DFT results

r²SCAN gives Pd2CaSr4Sb (I4/mcm) (non-spin-polarized) an energy of formation of -0.7 eV/atom. r²SCAN predicts that Ti2Si2O7 (C2/m) has an energy of formation of -3.1 eV/atom. r²SCAN+rVV10 predicts that Ca2Rb2Si2O7 (P-31m) has an energy of formation of -3.0 eV/atom. Experiment gives PbO (P4/nmm) a formation enthalpy of -52.4 kcal/mol (red, 298 K). r²SCAN predicts that lead(II) oxide (PbO) (P4/nmm) has an energy of formation of -1.2 eV/atom. r²SCAN+U predicts that Cu32Hg15MnO64 (I-4) has an energy of formation of -0.6 eV/atom. HSE gives RbMoO6As (Fddd) an energy of formation of -1.7 eV/atom. r²SCAN gives MnCrSb2 (P-3m1) an energy of formation of -0.2 eV/atom. r²SCAN gives IrSc32Sb31 (Im-3m) an energy of formation of -0.7 eV/atom. r²SCAN gives Fe3YSr2O8 (P4/mmm) an energy of formation of -2.6 eV/atom. r²SCAN gives OsSbSe (P21/c) an energy of formation of -0.2 eV/atom. r²SCAN gives IrNiCaSi2 (I-4m2) an energy of formation of -0.8 eV/atom. When Co2SiO4 (Pnma) is measured, the formation enthalpy is -336.2 kcal/mol (298 K). HSE gives Co2SiO4 (Fd-3m) an energy of formation of -2.1 eV/atom. HSE gives Na2SnSe3 (P21/c) an energy of formation of -0.9 eV/atom. r²SCAN predicts that AgPt7 (Fm-3m) has an energy of formation of 0.0 eV/atom. r²SCANh predicts that ordered Sr5.75Ca0.25SnO8 (Cmmm) has an energy of formation of -2.8 eV/atom. optB86b-vdW predicts that Pb3Bi2Se6 (R-3m) has an energy of formation of -0.5 eV/atom.